HSE run on 4H-SiC (P63mc), interstitial Ni, 4H polytype, charge +1, spin 1/2, about Cs symmetry, nucleus: Ni with 4 C at 1.90 to 2.07 Å and 6 Si at 2.22 to 2.37 Å, part of the defect and with the most spin (remark: not checked against measurements) finished: NQCC of ⁶¹Ni = -52.8 MHz, EFG asymmetry parameter η = 0.23